DFT results

[r²SCAN (VASP)] cubic Si in Fd-3m, Ti_Si at the (111) extrinsic stacking fault, charge state 0: Bader charge of Ti at the site nearest the fault plane = 1.2 e, minimum Ti–Si separation for the site nearest the fault plane = 2.503 Å, off-center displacement of Ti at the site closest to the fault plane = 0.07 Å, QTAIM charge of Ti at a site remote from the fault = 1.2 e, shortest Ti–Si bond length far from the fault = 2.503 Å, off-center displacement of Ti far from the fault = 0.01 Å
[r²SCAN on r²SCAN+rVV10 geometries] clean TiN(100) slab, surface Ti atom (bonded to 5 N, and to Cl of the adsorbate; level with the adsorbate-free surface's top heavy atom; one of 2 alike) beside the adsorbed product of the step MoO2Cl2 → MoO2Cl* + Cl*, adsorbed at a surface density of 0.86 × 10¹⁴ per cm² (remark: the product may have lower forms): Bader charge on Ti in the ground state = 1.85 e, Bader charge on Ti in the core-hole state, including the charge of the hole = 1.47 e, initial-state Ti 2p3/2 CLS range over like atoms (max − min) = 0.24 eV
[r²SCAN on r²SCAN+rVV10 geometries] pristine molybdenum (110) substrate, Ti atom (in Cl2Ti; bonded to 2 Cl, and to 4 Mo of the surface) of reacted TiCl4 (split into Cl2Ti (on Mo) and 2 × Cl (on Mo)), adsorbed at a surface density of 0.89 × 10¹⁴ per cm² (remark: other products may be lower): Bader charge on Ti in the ground state = 1.30 e, Bader charge on Ti in the core-hole state, including the charge of the hole = 0.92 e, screening electrons gained by the adsorbate with the core hole (Bader count, which overstates charge transfer) = 1.30
[r²SCAN] cubic Cu in Fm-3m, (111) cleavage through a layer of substitutional Ti on Cu sites, 4.52 Ti atoms/nm² (1 per 4 primitive surface cells), charge-neutral supercell, cleaved between atomic layers 2.06 Å apart, Ti on the relaxed cleavage surface: Bader charge on Ti = 1.23 e, minimum Ti-Cu distance = 2.559 Å, Ti height above the topmost host atom = 0.40 Å, local magnetic moment on Ti = 0.74 μ_B
[r²SCAN] anatase TiO2 in I41/amd, point defect F_O, charge state +1: mean Bader charge per atom for 2 Ti atoms lying 2.1 Å from the defect center = 2.33 e, Bader charge of one Ti atom 2.2 Å from the defect center = 2.32 e, mean Bader charge per atom for 2 O atoms lying 2.5 Å from the defect center = -1.17 e, Bader charge of one O atom 2.7 Å from the defect center = -1.16 e, mean Bader charge per atom for 3 O atoms lying 2.8 Å from the defect center = -1.16 e, mean Bader charge per atom for 2 O atoms lying 3.0 Å from the defect center = -1.16 e
[r²SCAN on r²SCAN+rVV10 geometries] TiSi2(001) (Strukturbericht C54, clean surface), surface Ti atom (bonded to 8 Si, and to F of the adsorbate; 0.2 Å above the adsorbate-free surface's top heavy atom) beside reacted octafluorocyclobutane (split into F (on Ti), C4F5 (on Ti) and 2 × F (on Si and Ti)), adsorbed at a surface density of 0.64 × 10¹⁴ per cm² (remark: the thin slab distorts; the surface is metastable, as it has a lower form; other products may be lower): Bader charge on Ti in the ground state = 1.51 e, Bader charge on Ti in the core-hole state, including the charge of the hole = 1.11 e
[r²SCAN] monoclinic HfO2(010) slab contacted on both sides by TiN(001), with a surplus of 3.7 O atoms nm⁻², Ti atom (bonded to 6 N at 2.10 to 2.15 Å; 4.2 Å into the electrode from the electrode's outer plane) in a stack (remark: one small model of the interface): Bader charge on Ti in the ground state = 1.79 e